MACE-MPA-0 (machine-learned potential) run on Ga7P3As3Sb in R3m, Al substituting for Ga (site 5 of 7), 1 in 21 finished: substitution energy = -0.3 eV